The band of the Si-O stretch of OH bonded to Si (2 modes per cell) at the reacting site after the step O-H* + Si(nPr)(OMe)3 → O-Si(nPr)(OMe)2* + MeOH on a-SiO2 with 4.1 surface OH sites per nm² (A_cell = 1.5 nm²) was studied in DFT (PBEsol) (remark: not checked against measurements; one small patch, and a learned potential made the glass; another conformer than in r2SCAN+rVV10; the product may have lower forms; less sure, as it couples to atoms that were held), where its infrared intensity (per cell, field normal to the surface) equals 91 km/mol.